DFT (r2SCAN) predicts that CCs4I3N (space group Cm, monoclinic) has a volume of 41.4 Å³/atom.

DFT (r2SCAN) gives Ge2MoN4 (space group Imma, orthorhombic) a density of 6.69 g/cm³, an energy above competing phases of 237 meV/atom, a cohesive energy of 4.71 eV/atom and a states at Fermi level of 0.32 per eV per atom.